First-principles data

Ce₂N₂Cl₅ (Cmmm, orthorhombic), 3 GPa by DFT-r2SCAN => longest distance from Ce to its first shell of neighbours 1.993 Å, change in volume -8.592 %